{"formula": "Hf2Nb2CN3", "sg": "P-3m1", "xc": "SevenNet-0 (machine-learned potential)", "atomic volume [Å^3/atom]": 11.6}
{"formula": "BaN6 (barium diazide)", "sg": "P21/m", "xc": "HSE", "atomic volume [Å^3/atom]": 16.5}